Calculated properties

formula, symmetry, case, functional, remark, result
α-Al₂O₃, "R-3c, #167", "Ni substituting for Al, μ_tot(q = +1) = 0 μB, μ_tot(q = 0) = 1 μB", HISS, -, offset ΔQ of the potential energy curve minima for charge states +1 and 0 1.27 amu^½ Å; maximum atomic displacement between charge states +1 and 0 0.15 angstrom
diamond-cubic Ge, "Fd-3m, #227", "C–C defect pair (C_Ge–C_Ge), μ_tot(q = -1) = 1 μB, μ_tot(q = -2) = 0 μB", DFT-HSE06, the spin is unsure; the pair isn't bound at some charges, offset ΔQ of the potential energy curve minima for charge states -1 and -2 1.50 amu^½ Å; maximum atomic displacement between charge states -1 and -2 0.17 angstrom
monoclinic HfO₂, -, "C–vacancy defect pair (C_O–V_O), O sites: CN = 4 to Hf, d_avg = 2.20 Å, and CN = 3 to Hf, d_avg = 2.08 Å, M = 1 μB (q = +1), 0 μB (q = 0)", DFT-HSE06, one charge is never the lowest (negative U), offset ΔQ of the potential energy curve minima for charge states +1 and 0 3.02 amu^½ Å; maximum atomic displacement between charge states +1 and 0 0.12 angstrom
4H-SiC, -, "C–F defect pair (C_Si–F_C), hexagonal Si site plus cubic (k) C site, M(q = +1) = 0 μ_B, M(q = 0) = 1 μ_B", DFT-HSE06, may be a broken-symmetry spin state, offset ΔQ of the potential energy curve minima for charge states +1 and 0 4.83 amu^½ Å; maximum atomic displacement between charge states +1 and 0 0.77 angstrom
rutile TiO₂, -, "Ni substituting for Ti, μ_tot(q = -1) = 1 μB, μ_tot(q = -2) = 2 μB", HISS, depends on the cell's size, offset ΔQ of the potential energy curve minima for charge states -1 and -2 2.25 amu^½ Å; maximum atomic displacement between charge states -1 and -2 0.16 angstrom
Si-I, -, "C–Na defect pair (C_Si–Naᵢ), μ_tot(q = 0) = 1 μB, μ_tot(q = -1) = 0 μB", DD-r2SCAN, one charge is never the lowest (negative U); the pair isn't bound at some charges, offset ΔQ of the potential energy curve minima for charge states 0 and -1 3.15 amu^½ Å; maximum atomic displacement between charge states 0 and -1 0.46 angstrom
indium substituting for hafnium near the interface of amorphous HfO₂ on amorphous InGaZn₄O₇, -, "2.6 Å from interface 1 in a-HfO₂, coordinated by 7 O", DFT-HSE06, one site in one model; includes a wider rearrangement of the stack; involves a charge at which the stack's own anions bond to each other; this method missed its lab check; includes rebonding, "total mass-weighted displacement, +1/-1 13.1 amu^½ Å"
wurtzite GaN, P63mc, "As on N's site next to B on Ga's site, net spin 0 μB at charge +2 and 1 μB at charge +1", DFT-r2SCAN, one charge would lose its carrier to a band, offset ΔQ of the potential energy curve minima for charge states +2 and +1 4.42 amu^½ Å; maximum atomic displacement between charge states +2 and +1 0.57 angstrom
monoclinic Ga₂O₃, -, "Mg–vacancy defect pair (Mg_Ga–V_Ga), Ga sites: CN = 4 to O, d_avg = 1.84 Å, and CN = 4 to O, d_avg = 1.84 Å, M = 2 μB (q = +2), 1 μB (q = +1)", DD-r2SCAN, the same atoms are lower as another defect, offset ΔQ of the potential energy curve minima for charge states +2 and +1 2.64 amu^½ Å; maximum atomic displacement between charge states +2 and +1 0.14 angstrom
InGaZnO4, P2/m, "Hf on In's site next to W on In's site, with its cations ordered, on the In site with 6 O neighbours at a mean 2.19 Å and the In site with 6 O neighbours at a mean 2.19 Å, net spin 1 μB at charge +3 and 2 μB at charge +2, in a metastable form at charge +2", DFT-r2SCAN, the pair isn't bound at some charges, offset ΔQ of the potential energy curve minima for charge states +3 and +2 4.49 amu^½ Å; maximum atomic displacement between charge states +3 and +2 0.47 angstrom
hexagonal BN, -, "Mg substituting for B, μ_tot(q = 0) = 1 μB, μ_tot(q = -1) = 0 μB", HISS, it has rearranged away from the named sites, offset ΔQ of the potential energy curve minima for charge states 0 and -1 1.40 amu^½ Å; maximum atomic displacement between charge states 0 and -1 0.13 angstrom
quartz (SiO₂), "P3₂21, #154", "Mg–vacancy defect pair (Mg_Si–V_O), total magnetic moment 0 μB for q = +2 and 1 μB for q = +1, metastable configuration at q = +1", HISS, it has rearranged away from the named sites; an unsure charge correction, offset ΔQ of the potential energy curve minima for charge states +2 and +1 10.18 amu^½ Å; maximum atomic displacement between charge states +2 and +1 1.09 angstrom
bixbyite In2O3, Ia-3, "Ga on In's site next to a vacancy of In, on the In site with 6 O neighbours at a mean 2.19 Å and the In site with 6 O neighbours at a mean 2.19 Å, net spin 2 μB at charge +1 and 1 μB at charge 0", HISS, the same atoms are lower as another defect, offset ΔQ of the potential energy curve minima for charge states +1 and 0 3.10 amu^½ Å; maximum atomic displacement between charge states +1 and 0 0.17 angstrom
cubic GaAs, -, "F substituting for As, μ_tot(q = +2) = 0 μB, μ_tot(q = +1) = 1 μB", HISS, one charge is never the lowest (negative U), offset ΔQ of the potential energy curve minima for charge states +2 and +1 4.95 amu^½ Å; maximum atomic displacement between charge states +2 and +1 0.53 angstrom
HfZrO₄, "Pc, #7", "Ga–vacancy defect pair (Ga_Hf–V_O), at an O site coordinated by 2 Hf and 1 Zr (mean distance 2.11 Å), magnetic moment 1 μB in charge state -2 and 0 μB in charge state -3", DFT-r2SCAN, it has rearranged away from the named sites, offset ΔQ of the potential energy curve minima for charge states -2 and -3 3.25 amu^½ Å; maximum atomic displacement between charge states -2 and -3 0.30 angstrom
periclase (MgO), -, "Hg substituting for Mg, μ_tot(q = 0) = 0 μB, μ_tot(q = -1) = 1 μB", DFT-HSE06, -, offset ΔQ of the potential energy curve minima for charge states 0 and -1 1.20 amu^½ Å; maximum atomic displacement between charge states 0 and -1 0.10 angstrom
O vacancy near the interface of amorphous Al₂O₃ on single-layer WSe₂, -, "4.8 Å from interface 1 in a-Al₂O₃, coordinated by 3 Al", HSE06+D3(BJ), one site in one model; a metastable level; this method missed its lab check; includes rebonding, "total mass-weighted displacement, +1/0 8.0 amu^½ Å"
V_N near the Si₃N₄/Al₀.₂₅Ga₀.₇₅N interface on the polar faces of Al₀.₂₅Ga₀.₇₅N, -, "depth 1.4 Å into Al₀.₂₅Ga₀.₇₅N from interface 1 (metal-face Al₀.₂₅Ga₀.₇₅N(0001)/Si₃N₄ interface), bonded to 4 Ga", DFT-HSE06, one site in one model; this method missed its lab check, "total mass-weighted displacement, +3/+1 7.9 amu^½ Å"
β-Si3N4, P63/m, "interstitial Ta, net spin 3 μB at charge +2 and 2 μB at charge +1", DFT-HSE06, -, offset ΔQ of the potential energy curve minima for charge states +2 and +1 0.98 amu^½ Å; maximum atomic displacement between charge states +2 and +1 0.09 angstrom
diamond (C), -, "substitutional Sc atom, μ_tot(q = +1) = 0 μB, μ_tot(q = 0) = 1 μB", DFT-HSE06, the spin is unsure; may be a broken-symmetry spin state, offset ΔQ of the potential energy curve minima for charge states +1 and 0 1.00 amu^½ Å; maximum atomic displacement between charge states +1 and 0 0.13 angstrom
cubic InP, "F-43m, #216", "Pd substituting for In, μ_tot(q = 0) = 3 μB, μ_tot(q = -1) = 2 μB", DFT-HSE06, the spin is unsure, offset ΔQ of the potential energy curve minima for charge states 0 and -1 2.71 amu^½ Å; maximum atomic displacement between charge states 0 and -1 0.11 angstrom
missing oxygen atom near the interface of o-Hf₀.₅Zr₀.₅O₂(100) on a-Al₂O₃, -, "interface 2, 2.1 Å deep in orthorhombic Hf₀.₅Zr₀.₅O₂, 1 bonds to Hf and 2 to Zr", DFT-HSE06, one site in one model; this method missed its lab check; includes rebonding, "total mass-weighted displacement, 0/-2 6.6 amu^½ Å"